Computed values

C9H15NO7 (P21, #4) was studied in r²SCAN with spin–orbit coupling, where its bandgap (r2SCAN, SOC included) equals 3.91 eV.
Pt7ScGe2 (I4/mmm, #139) was studied in r2SCAN meta-GGA, where its electric field gradient Vzz at Sc equals -0.51 ×10²¹ V/m², its Sc quadrupolar asymmetry parameter ηQ equals 0.00, its Sc NQCC (absolute value) equals 2.72 MHz, its highest Sc NQR frequency equals 0.583 MHz, its electric field gradient Vzz at Ge equals 0.61 ×10²¹ V/m² and its Ge quadrupolar asymmetry parameter ηQ equals 0.00.